| compound | space group | case | theory | volume [Å³/atom] |
|---|---|---|---|---|
| ZrTiGeSi3 | C2 | +2.4% uniaxial strain along [001] | PET-MAD-S 1.6 (machine-learned potential) | 16.0 |
| MgLaNi2Ga2 | P-3m1 | - | MACE-MPA-0 (machine-learned potential) | 18.3 |
| Ba4Co4SiGe3 | I4mm | under biaxial strain of -0.5% in the (001) plane | PBEsol | 25.5 |
| K4NiPdS4 | C2/m | under biaxial strain of -3.6% in the (001) plane | HSE06 | 22.6 |
| PdNi5Te6Se2 | R3m | at 1.5 GPa | PBEsol | 20.2 |
| Cu6Sn | R-3m | - | PBEsol | 12.9 |
| Hf2IrPdSi2 | P21/m | - | PET-OMat-S (machine-learned potential) | 16.1 |
| Ta4Nb5 | P-3m1 | - | PET-MAD-S 1.6 (machine-learned potential) | 18.2 |
| Zn3STe2 | I212121 | - | PET-OMat-S (machine-learned potential) | 23.7 |
| Li2CaPbCl6 | R3 | [0001] axis strained uniaxially by +3% | PET-OMAD-S (machine-learned potential) | 23.8 |
| NbAl6 | C2/m | - | PBEsol | 16.4 |
| HfTiSi4C6 | Cm | - | r2SCAN | 11.6 |